Simulation summary

When Ta3Sn2C2 [R-3m] is calculated with r²SCAN, the crystal density is 12.36 g/cm³, the cohesive energy per atom is 6.86 eV atom⁻¹ and the density of states at the Fermi level is 0.392 per eV per atom.
When B1 CaS is calculated with r²SCAN, the crystal density is 2.59 g/cm³ and the cohesive energy per atom is 4.98 eV atom⁻¹. When CaS (Fm-3m) is measured, the density is 2.602 g/cm³ (oldhamite, at STP) and the cohesive energy is 219.1 kcal/mol, or 4.751 eV per atom (rock salt).
We ran r²SCAN on dolomite-type MgSn(BO3)2 and found that its crystal density is 4.52 g/cm³, its decomposition energy (negative if stable) is -22 meV atom⁻¹ and its cohesive energy per atom is 5.96 eV atom⁻¹.
When Sn9As6OS2 [P31m] is calculated with r²SCAN, the crystal density is 6.19 g/cm³, the decomposition energy (negative if stable) is 147 meV atom⁻¹, the cohesive energy per atom is 3.24 eV atom⁻¹ and the density of states at the Fermi level is 0.34 per eV per atom.
When Tl7RuP8O16F16 [C2/m] is calculated with r²SCAN+rVV10, the crystal density is 5.08 g/cm³, the decomposition energy (negative if stable) is 110 meV atom⁻¹ and the cohesive energy per atom is 4.52 eV atom⁻¹.
When CaAcMgPI4 [P3m1] is calculated with r²SCAN, the crystal density is 4.55 g/cm³ and the cohesive energy per atom is 3.53 eV atom⁻¹.
We ran r²SCAN+rVV10 on Pa2GeO6 [Cc] and found that its crystal density is 7.95 g/cm³, its decomposition energy (negative if stable) is 121 meV atom⁻¹ and its cohesive energy per atom is 7.10 eV atom⁻¹.
We ran r²SCAN+rVV10 on TlIn2F7 [Cmmm] and found that its crystal density is 6.24 g/cm³, its decomposition energy (negative if stable) is -4 meV atom⁻¹ and its cohesive energy per atom is 4.08 eV atom⁻¹.
We ran r²SCAN+rVV10 on CsZr12Ge12Sb8Te4 [Cmmm] and found that its crystal density is 6.88 g/cm³, its decomposition energy (negative if stable) is -5 meV atom⁻¹, its cohesive energy per atom is 4.94 eV atom⁻¹ and its density of states at the Fermi level is 0.26 per eV per atom.
We ran r²SCAN on PbZrSiO5 [C2/c] and found that its crystal density is 6.12 g/cm³, its decomposition energy (negative if stable) is 36 meV atom⁻¹ and its cohesive energy per atom is 6.25 eV atom⁻¹.
We ran r²SCAN on MgBe2(PO4)2 [R3] and found that its crystal density is 2.76 g/cm³, its decomposition energy (negative if stable) is 40 meV atom⁻¹ and its cohesive energy per atom is 5.70 eV atom⁻¹.
We ran r²SCAN on Pt2CuAl [P4/mmm] and found that its crystal density is 14.45 g/cm³, its decomposition energy (negative if stable) is 34 meV atom⁻¹, its cohesive energy per atom is 5.44 eV atom⁻¹ and its density of states at the Fermi level is 0.21 per eV per atom.